Rb₂KTlCl₄ [P2/m]
functional: HSE06
mean distance d_avg of the 6 nearest atoms from the Cl site: 3.274 Å